Computed values

An Al atom (bonded to 4 O at 1.69 to 1.87 Å; 2.0 Å into the amorphous Al2O3 from the interface) in a stack of Al₂O₃ (amorphous) on WSe₂ (monolayer) was studied in r2SCAN ΔSCF on HSE06+D3(BJ) geometries (remark: atoms' shifts narrowly missed their lab check; one small model of the interface; the frozen core made Al's shifts 12% off in test molecules), where its Al 2p XPS peak shift towards higher binding energy from the average position inside the amorphous Al₂O₃ equals -1.22 eV.

Within PBEsol + Boltzmann transport with a constant relaxation time, orthorhombic Y₃Tl₅ [Cmcm] (r2SCAN structure, axes b < a < c) (remark: the same calculation in r2SCAN missed its lab check on Hall coefficients for a constant mean free path; a component's sign depends on the scattering that is assumed) is found to have a low-field ordinary Hall constant at 295 K for a field applied along the a direction (positive if hole-like) of -0.226 ×10⁻¹⁰ m³/C, an ordinary Hall coefficient R0 at 295 K in a weak field parallel to b (negative for electron-like carriers) of -8.03 ×10⁻¹⁰ m³/C, an ordinary weak-field Hall coefficient at 295 K with the field along the c axis (negative for electron-like carriers) of -7.10 ×10⁻¹⁰ m³/C and an ordinary RH at 295 K (low-field limit, directional average, negative if electron-like) of -5.12 ×10⁻¹⁰ m³/C.

Within r2SCAN+rVV10, Hf(NMe2)4 adsorbed on bare θ-TaN(0001), ending in Ta (coverage 1.12 per nm², intact) (remark: the surface is metastable, as it has a lower form; at best metastable, as a reacted form is lower in r2SCAN+rVV10) is found to have a Bader charge on the adsorbate (net, positive for electron loss) of -0.63 e and a ΔΦ of -2.10 eV.

A Ga atom (bonded to 4 O; to 5 O without the defect; 2.25 Å from the defect) at an O vacancy (charge 0; the missing O was bonded to 2 Ga and 1 Zn; nearest metals Zn at 1.5 Å, Ga at 1.6 Å, Ga at 2.3 Å, Ga at 2.5 Å and Ga at 3.4 Å) in amorphous In-Ga-Zn oxide (In:Ga:Zn = 2:1:1) was studied in r2SCAN (remark: such values missed their lab check; a learned potential made the glass), where its ⁷¹Ga C_Q equals 23.6 MHz and its EFG asymmetry parameter η equals 0.56.

Within PBEsol on r2SCAN+rVV10 geometries, tetragonal (P4mm) KNbO₃(001) sandwiched between IrO₂-terminated SrIrO₃(001) electrodes under short-circuit conditions (17 cation planes thick, ending in KO, cubic perovskite SrIrO3 strained to fit the film, abrupt single-domain model) (remark: the same calculation in HSE06 missed its lab check; sensitive to spin; a band edge may be pinned at the Fermi level) is found to have a Φn (P pointing away from the interface) of 0.97 eV, an electron injection barrier at the electrode to which the polarization points of 0.12 eV, a Φp (P pointing away from the interface) of 0.57 eV and a hole Schottky barrier height with polarization pointing toward the interface of 1.42 eV.

Within binary-encounter-Bethe (BEB) theory on Hartree-Fock orbitals with an ωB97M-V threshold, gaseous SiH2Me (name: dihydrido(methyl)silicon) (remark: not checked against measurements) is found to have a Maxwellian-averaged ionization rate coefficient at an electron temperature of 2 eV of 3.9e-16 m³/s, a Maxwellian-averaged ionization rate coefficient at an electron temperature of 3 eV of 2.4e-15 m³/s, a Maxwellian-averaged ionization rate coefficient at an electron temperature of 5 eV of 1.3e-14 m³/s and a Maxwellian-averaged ionization rate coefficient at an electron temperature of 10 eV of 5.8e-14 m³/s.

Within optB88-vdW//r2SCAN+rVV10, the reaction [C4H9S]* + AlEt3 → Et* + [C4H9S]AlEt2 (AlEt3 = triethylaluminium) at a full inhibitor layer of butanethiol (bound by BuSH → C4H9S* + ½ H2; 5.9 per nm²), less one molecule per cell, on clean Mo(110) (1.54 nm² cell) (remark: not checked against measurements; the separated products may be too high) is found to have a reaction energy to the fully separated products, referenced to the separated reactants of 1.24 eV.

TaH2 [Fm-3m] was studied in RPBE//rev-vdW-DF2 (remark: not checked against measurements), where its formation energy equals 0.0 eV atom⁻¹.

Within ωB97M-V//ωB97X-D3(BJ), gaseous HfCpH (name: (cyclopentadienyl)hydridohafnium) (remark: not checked against measurements; spin-contaminated) is found to have a VDE (anion) of 0.30 eV.

a zero-bias junction of w-Al₀.₇₅Y₀.₂₅N(0001) with Ta-terminated TaN(111) on both sides (8 cation planes thick, ordered alloy with zigzag chains of the rarer cation, rock-salt TaN strained to fit the film, abrupt single-domain model) was studied in RPBE on r2SCAN+rVV10 geometries (remark: not checked against measurements; the electrode is strained by up to 7.8%; an electrode reconstructed), where its internal electric field along the film normal (positive along the polarization) equals 2.1 MV/cm.

Within r2SCAN on r2SCAN+rVV10 geometries, a freestanding (001)-oriented Hf₀.₅Zr₀.₅O₂ thin film 8 cation layers thick, cut from the ferroelectric orthorhombic Pca2_1 phase (polar axis c, Hf and Zr in alternate planes, 1×2 cell, with 1 × (O²⁻ added on the positive face and O²⁻ taken off on the negative face) per 53 Å² cell) (remark: not checked against measurements; rough, as the bare film leaves this phase) is found to have an energy change relative to the bare film per pair of surface charges added (negative = favorable) of 1.931 eV.

Within r2SCAN+rVV10 on r2SCAN geometries, an excess Sn atom in non-crystalline Si₃N₄ (Fermi level at mid-gap) (remark: not checked against measurements; a learned potential made the glass; no lower charge was tried; the guest binds to a flaw of the glass in some cells) is found to have a thermodynamically stable charge state of 0.00 e.

Within B3LYP-D4/C-PCM, aqueous SiH(SiH3)2-GeH3 (before any attack on the bond shown by the dash) is found to have a Si-Ge bond distance (bond to the leaving group) of 2.394 angstrom.

An O atom (in C4FeO4; bonded to C; one of 4 alike) of reacted Fe(CO)5 (split into C4FeO4 (on Cu) and CO (on Cu)) on clean Cu(111) (coverage 1.14 per nm²) was studied in RPBE ΔSCF on r2SCAN+rVV10 geometries (remark: its lab check passed, but had no case like this; other products may be lower), where its O 1s core-level binding energy (CLBE, Fermi-level reference, aligned to one measured peak) equals 531.59 eV.

the gas-phase reaction PEt3 + H2O → PEt2(OH) + C2H6 was studied in ωB97M-V//PBE0-D3(BJ) (remark: not checked against measurements), where its reaction enthalpy change, ΔH_rxn (298 K) equals -40.8 kJ mol⁻¹, its Gibbs free energy of reaction at 298 K and 1 bar equals -43 kJ mol⁻¹, its Gibbs free energy of reaction at 500 K and 1 bar equals -45 kJ mol⁻¹ and its Gibbs free energy of reaction at 700 K and 1 bar equals -47 kJ mol⁻¹.

an isolated pair of neutral Lu and W atoms (lowest electronic state found, spin-unrestricted) was studied in scalar-relativistic ωB97M-V (remark: unlike r2SCAN's), where its excess of α over β electrons at an interatomic distance of 2.2 Å equals 5.